DFT results

Compound & Space group & System & Theory & Remark & Result \\
\hline
α-quartz silica & - & copper interstitial migration, q = +1 & RPA+ on HSE06's orbitals & this method missed its lab check & E$_m$ along [0 0 1] 0.04 eV \\
bixbyite yttrium oxide & - & yttrium diffusion via vacancies, q = -3 & DFT-HSE06 & not checked against measurements & migration energy for a nearest-neighbour jump of 3.52 Å 2.97 eV \\
bixbyite indium oxide & Ia-3 & copper interstitial migration, q = +2, unpaired electrons: 1 & DFT-r2SCAN & - & 3D migration energy barrier E$_m$ 0.34 eV \\
corundum alumina & - & tantalum interstitial migration, q = +2, unpaired electrons: 1 & DFT-r2SCAN & this method missed its lab check & E$_m$ along [0 0 1] 2.78 eV \\